According to r2SCAN+rVV10, hexagonal calcium monophosphide (10-10) with a rhombohedral nickel subsulfide (10-11) overlayer has a shortest distance across the interface of 2.20 Å and an interface dipole of 1.62 eV.

According to r2SCAN+rVV10, columbite magnesium niobate (100) with a hexagonal titanium(0001) overlayer has a shortest distance across the interface of 2.06 Å and an interface dipole of 2.68 eV.

At the r2SCAN+rVV10 level, monoclinic yttrium tantalate (001) with a trigonal tantalum hemicarbide (0001) overlayer shows a shortest distance across the interface of 2.05 Å and an interface dipole of 1.06 eV.

At the r2SCAN+rVV10 level, tetragonal BaAu2O4(112) with a monoclinic zinc metavanadate (10-1) overlayer shows a shortest distance across the interface of 1.74 Å.